{"compound": "La2Ni4AsPN2", "space_group": "Amm2", "method": "MACE-MPA-0 (machine-learned potential)", "bulk modulus [GPa]": 119}
{"compound": "TiGeO4", "space_group": "Cmmm", "system": "neutral titanium-on-germanium antisite defect (Ti_Ge), 24-atom supercell, referenced to the pure elements", "method": "MS-PBEl", "remark": "doubtful: it includes the strain energy of another functional's geometry", "formation energy [eV]": -4.03}
{"compound": "ordered SnS0.75Se0.75Te0.5", "space_group": "Pm", "system": "neutral vacant tin site (Va_Sn) (next to 2 S and 4 Se), simulation box of 24 atoms", "method": "r2SCAN+D3(BJ)", "mean outward shift of the defect site's first shell of neighbours [Å]": -0.067, "largest shift of a host atom [Å]": 1.347}
{"compound": "Sc5GeS4(100) surface", "space_group": "I4/m", "system": "8.2 Å slab", "method": "hybrid DFT (HSE06)", "computed band gap [eV]": 0.00}
{"compound": "IrSn2", "space_group": "Fm-3m", "system": "beryllium substituting for tin (Be_Sn), 3.12% Be doping", "method": "DFT-PBEsol", "density of states within about 0.4 eV of the Fermi level [states/eV per atom]": 0.474}
{"compound": "Pd2Cu", "space_group": "I4/mmm", "system": "iron substituting for copper (Fe_Cu), 1/9 substitution", "method": "DFT (r2SCAN)", "lattice constant a [Å]": 2.755, "lattice constant c [Å]": 10.95, "mean distance from the doped site to its 12 nearest neighbours [Å]": 2.659, "change in volume per atom [%]": 0.305}
{"compound": "MoSTe", "space_group": "Pnma", "system": "Br substituting for S, 1 in 8", "method": "HSE06+D3(BJ)", "computed widest gap near the Fermi level [eV]": 0.897, "computed gap between filled and empty levels [eV]": 0.000}
{"compound": "InTaO4 (indium orthotantalate)", "space_group": "C2/m", "system": "(001) face, 19.9 Å slab", "method": "hybrid DFT (HSE06)", "mean distance to the nearest neighbour [Å]": 1.933, "distance between the film's outermost nuclei [Å]": 19.90, "shortest distance between two atoms [Å]": 1.709}
{"compound": "ScTaO4 (scandium orthotantalate)", "space_group": "P2/m", "method": "r2SCAN+D3(BJ)", "remark": "doubtful", "mean electron effective mass [m_e]": 1.48}
{"compound": "Fe7Pt3Ni2", "space_group": "P2/m", "method": "PBEsol+DMFT", "largest lasting moment of a d shell in the paramagnet [μB]": 2.294, "largest instantaneous moment of a d shell [μB]": 2.629}
{"compound": "Ta2NbWC3", "space_group": "R3m", "system": "(11-20) surface, 6.2 Å film", "method": "DFT (r2SCAN)", "density of states within about 0.2 eV of the Fermi level [states/eV per atom]": 0.551}
{"compound": "Li2SrAsH", "space_group": "Cmcm", "method": "hybrid DFT (HSE06)", "mean electron effective mass [m_e]": 0.73}